First-principles data

crystal & system & method & minimum adsorbate–surface C–Ru distance [Å] & length of the longest Ru-C bond within the adsorbed species [Å] & longest C–C bond in the adsorbed species [Å] \\
\hline
Ru(C6H6)(chd) adsorbed on Ru(0001) precovered with 2.5 CN per nm² & 1.59 nm² cell, chd: 1,3-cyclohexadiene & rev-vdW-DF2 & 2.28 & 2.31 & 1.54 \\